Simulation summary

## melt-quenched amorphous InGaZnO4 (quench rate 3 K/ps), O atom (bonded to 3 In and 1 Ga at 1.89 to 2.36 Å), non-defective cell, melt-quench realization 4
LAK on r2SCAN geometries results
remark: such values missed their lab check; a learned potential made the glass
¹⁷O quadrupole coupling constant (C_Q): 1.75 MHz